formula & case & method & remark & result \\
\hline
amorphous Al2O3 with 7.2 OH per nm² & F atom (in F5W; bonded to W) of the adsorbed product of the step O-H* + WF6 → O-WF5* + HF, coverage 0.90 per nm² & r2SCAN ΔSCF on r2SCAN+rVV10 geometries & not checked against measurements; one small patch, and a learned potential made the glass; the surface is metastable, as it has a lower form; the product may have lower forms & initial-state part of the F 1s shift (relative to F bonded to W in gaseous WF6) -2.09 eV \\
amorphous HfO2 with 6.7 F per nm² & F atom (bonded to Mo; one of 3 alike) of intact adsorbed MoF6, coverage 0.84 per nm² & r2SCAN ΔSCF on r2SCAN+rVV10 geometries & not checked against measurements; one small patch, and a learned potential made the glass; the surface is metastable, as it has a lower form; a bond of the surface opens & initial-state part of the F 1s shift (relative to F bonded to Mo in gaseous MoF6) -1.10 eV \\